DFT-PBEsol gives ordered K0.5Na1.5Ag4S3 in Cm a K2Ag4S3–Na2Ag4S3 mixing energy (C2/m endmembers as reference) of 3.102 meV per atom.
PET-OMat-S (machine-learned potential) predicts that Al1 N3 Sr3(0001) in P6_3/m (d_slab = 8.0 Å) has a surface energy per unit area of 0.48 J/m^2.
r2SCAN+rVV10 predicts that C1 Si6 Sn1 in R3m has a density of states N(E) averaged over approximately E_F ± 0.2 eV of 0.066 states/eV per atom.
PET-MAD-S 1.6 (machine-learned potential) gives ordered CdSe0.5S0.5 in P-4m2 a bulk elastic modulus of 54 GPa.
DFT-PBEsol gives Mg1 O6 Zn5(10-10) in P31m (d_slab = 9.7 Å) a surface energy per unit area of 1.06 J/m^2.
DFT-PBE predicts that the (001) surface of FeSi-type RuSi in P213 (7.0 Å film) has a work function of 4.69 eV.
PBE+D3(BJ) predicts that a nanosheet of epsilon-indium(II) selenide (1L nanosheet) has an average nearest-neighbor distance of 2.661 Å, a thickness d from the bottommost to the topmost atom of 5.385 Å and a unit cell dimension a of 4.027 Å.
PET-OMAD-S (machine-learned potential) gives Ag3 Nb1 S2 Te2 in Cmm2 a cell volume per atom of 28.5 Å³ per atom.